atomic Cl adsorbed on bare rutile TiO2(110), coverage 0.87 per nm² by r2SCAN+rVV10 (remark: a self-trapped state could be lower; the gap nearly closes, so it's sensitive to the cell and method; a bond of the surface opens) => sum of the net atomic Bader charges over the adsorbate -0.50 e, ΔE<sub>vac</sub> on adsorption 0.53 eV, absolute Hirshfeld spin moment of the adsorbate 0.02 Bohr magnetons
EtCp adsorbed on Co(0001) by rev-vdW-DF2 => Bader net charge Q<sub>ads</sub> -0.48 e, ΔWF on adsorption, 0.85 nm² per adsorbate -1.15 eV, maximum harmonic vibrational wavenumber of the adsorbate 3078 cm⁻¹
HF on am-InGaZnO<sub>4</sub> with a surface OH concentration of 6.9×10¹⁴ cm⁻², not dissociated, surface concentration 0.86E14 cm-2 by r2SCAN+rVV10 (remark: one small patch, and a learned potential made the glass; the surface is metastable, as it has a lower form; at best metastable, as a reacted form is lower in r2SCAN+rVV10; a bond of the surface opens) => sum of the net atomic Bader charges over the adsorbate -0.10 e, ΔE<sub>vac</sub> on adsorption 0.60 eV
Al(NMe2)3 adsorbed on Si0.5Ge0.5(100)-(2×1), with one H on each dimer atom, not dissociated, surface concentration 0.82E14 cm-2 by r2SCAN+rVV10 (remark: one random arrangement of the alloy; at best metastable, as a reacted form is lower in r2SCAN+rVV10) => sum of the net atomic Bader charges over the adsorbate 0.03 e, ΔE<sub>vac</sub> on adsorption -0.08 eV
atomic O adsorbed on amorphous SiO2 with 2.1 OSiMe3 and 2.1 OH per nm², surface coverage 0.69 /nm² by r2SCAN+rVV10 (remark: distant slab atoms move, so it may depend on the cell's size; one small patch, and a learned potential made the glass; the surface is metastable, as it has a lower form; at best metastable, as a reacted form is lower in r2SCAN+rVV10; a bond of the surface opens) => sum of the net atomic Bader charges over the adsorbate -0.83 e, ΔE<sub>vac</sub> on adsorption -0.03 eV, absolute Hirshfeld spin moment of the adsorbate 0.00 Bohr magnetons
single-atom Si adsorbate on the mixed Al+Co termination of CoAl(110) by rev-vdW-DF2 => Bader net charge Q<sub>ads</sub> 0.02 e, ΔWF on adsorption, 0.91 nm² per adsorbate -0.05 eV, maximum harmonic vibrational wavenumber of the adsorbate 312 cm⁻¹
SiHCl<sub>3</sub> adsorption complex on clean Ir(111), not dissociated, surface concentration 0.98E14 cm-2 by r2SCAN+rVV10 (remark: partly dissociated, with a bond stretched by over 18%; at best metastable, as a reacted form is lower in r2SCAN+rVV10) => sum of the net atomic Bader charges over the adsorbate 0.02 e, work function shift upon adsorption -0.32 eV
W((CH<sub>3</sub>)<sub>3</sub>CN) on the W(110) surface by rev-vdW-DF2 (remark: a bond is so stretched that an adsorbate may be little more than its pieces; a ligand is bound by another atom than usual) => Bader net charge Q<sub>ads</sub> -1.08 e, ΔWF on adsorption, 1.14 nm² per adsorbate -1.03 eV, maximum harmonic vibrational wavenumber of the adsorbate 3001 cm⁻¹
Ta(CH3)4Cl adsorbed on Al-terminated Al3Ta(110) by rev-vdW-DF2 => Bader net charge Q<sub>ads</sub> -1.97 e, ΔWF on adsorption, 1.4 nm² per adsorbate -0.29 eV, maximum harmonic vibrational wavenumber of the adsorbate 3009 cm⁻¹
BH2 adsorbed on Rh(111) precovered with 7.0 Cl per nm², 1.01 nm² cell by rev-vdW-DF2 => Bader net charge Q<sub>ads</sub> 0.20 e, adsorbate-induced work function change 0.03 eV, maximum harmonic vibrational wavenumber of the adsorbate 2541 cm⁻¹
AlI3 adsorbed on Al-terminated θ-CuAl2(001) precovered with 3.8 (Cp) per nm², 1.83 nm² cell by rev-vdW-DF2 (remark: the surface itself rearranges; the search may have missed a lower arrangement of the layer) => Bader net charge Q<sub>ads</sub> -0.02 e, adsorbate-induced work function change 0.86 eV, maximum harmonic vibrational wavenumber of the adsorbate 362 cm⁻¹
SiH<sub>3</sub>SiHSiH<sub>3</sub>(ads) on Si-terminated WSi<sub>2</sub>(112), tetragonal phase by rev-vdW-DF2 => Bader net charge Q<sub>ads</sub> 0.01 e, ΔWF on adsorption, 1.24 nm² per adsorbate -0.05 eV, maximum harmonic vibrational wavenumber of the adsorbate 2147 cm⁻¹
CF<sub>3</sub>/m-HfO<sub>2</sub>(-111) adsorption system, fluorinated surface with 18.3 fluorine atoms/nm², not dissociated, surface concentration 0.76E14 cm-2 by r2SCAN+rVV10 (remark: the surface is metastable, as it has a lower form) => sum of the net atomic Bader charges over the adsorbate 0.00 e, ΔE<sub>vac</sub> on adsorption -0.19 eV, absolute Hirshfeld spin moment of the adsorbate 0.99 Bohr magnetons
Mo(NtBu)2(NMe2)2 adsorbed on Ru(0001), with a full layer of H in fcc hollows, not dissociated, surface concentration 0.63E14 cm-2 by r2SCAN+rVV10 (remark: at best metastable, as a reacted form is lower in r2SCAN+rVV10) => sum of the net atomic Bader charges over the adsorbate 0.10 e, work function shift upon adsorption -0.84 eV
Si/Ti-terminated Ti<sub>5</sub>Si<sub>3</sub>(0001) with adsorbed SiHI by rev-vdW-DF2 (remark: the program warned about an electronic state) => Bader net charge Q<sub>ads</sub> -0.92 e, ΔWF on adsorption, 1.44 nm² per adsorbate 0.19 eV, maximum harmonic vibrational wavenumber of the adsorbate 1668 cm⁻¹
SiI2CH3 adsorbed on Si-terminated Mo3Si(110) by rev-vdW-DF2 => Bader net charge Q<sub>ads</sub> -0.25 e, ΔWF on adsorption, 1.35 nm² per adsorbate -0.23 eV, maximum harmonic vibrational wavenumber of the adsorbate 3034 cm⁻¹
CuO(dmap) adsorbed on Cu(111), dmap: 1-dimethylamino-2-propoxide by rev-vdW-DF2 => Bader net charge Q<sub>ads</sub> -0.99 e, ΔWF on adsorption, 0.9 nm² per adsorbate -1.95 eV, maximum harmonic vibrational wavenumber of the adsorbate 3048 cm⁻¹
Co/Si-terminated CoSi(100) with adsorbed SiH<sub>2</sub> by rev-vdW-DF2 => Bader net charge Q<sub>ads</sub> 0.16 e, ΔWF on adsorption, 1.17 nm² per adsorbate -0.12 eV, maximum harmonic vibrational wavenumber of the adsorbate 2161 cm⁻¹
SiMeCl3 adsorbed on Si(100)-(2×1), with one OH and one H on each dimer, and every OH on the same side of the row, coverage 0.85 per nm², intact by r2SCAN+rVV10 (remark: the clean slab may have lower forms) => sum of the net atomic Bader charges over the adsorbate 0.01 e, ΔE<sub>vac</sub> on adsorption 0.05 eV
CH<sub>3</sub>CO* on Pt(111) by rev-vdW-DF2 => Bader net charge Q<sub>ads</sub> -0.02 e, ΔWF on adsorption, 1.29 nm² per adsorbate -0.57 eV, maximum harmonic vibrational wavenumber of the adsorbate 3046 cm⁻¹
CH<sub>3</sub>CHC* on Ni(111) by rev-vdW-DF2 => Bader net charge Q<sub>ads</sub> -0.37 e, ΔWF on adsorption, 0.85 nm² per adsorbate -0.59 eV, maximum harmonic vibrational wavenumber of the adsorbate 3005 cm⁻¹
SiMe3(NMe2) adsorbed on bare NiSi(010), in the setting Pnma, whose b is the shortest axis, not dissociated, surface concentration 0.89E14 cm-2 by r2SCAN+rVV10 (remark: the thin slab distorts; the surface is metastable, as it has a lower form) => sum of the net atomic Bader charges over the adsorbate -0.09 e, work function shift upon adsorption -1.53 eV
adsorbed Mo(C<sub>6</sub>H<sub>6</sub>) on β-phase Mo<sub>2</sub>N(001) with a mixed Mo–N termination by rev-vdW-DF2 => Bader net charge Q<sub>ads</sub> 0.05 e, ΔWF on adsorption, 1.08 nm² per adsorbate -0.32 eV, maximum harmonic vibrational wavenumber of the adsorbate 3119 cm⁻¹
SiMe3(OH) adsorbed on bare C54-TiSi2(001), not dissociated, surface concentration 0.64E14 cm-2 by r2SCAN+rVV10 (remark: the thin slab distorts; the surface is metastable, as it has a lower form) => sum of the net atomic Bader charges over the adsorbate -0.03 e, work function shift upon adsorption -0.64 eV